{"compound": "AlSi2Te6", "space_group": "C2/c", "method": "r2SCAN+rVV10", "EFG Vzz (Al) [×10²¹ V/m²]": 1.86, "ηQ(Al)": 0.17, "abs(CQ) for Al [MHz]": 6.60, "highest-frequency Al NQR line [MHz]": 1.97, "EFG Vzz (Si) [×10²¹ V/m²]": 0.69, "ηQ(Si)": 0.61}
{"compound": "Pd₃Bi", "space_group": "No. 194", "method": "r2SCAN meta-GGA", "EFG Vzz (Pd) [×10²¹ V/m²]": 3.35, "ηQ(Pd)": 0.07, "abs(CQ) for Pd [MHz]": 53.5, "highest-frequency Pd NQR line [MHz]": 16.0, "EFG Vzz (Bi) [×10²¹ V/m²]": -9.40, "ηQ(Bi)": 0.00}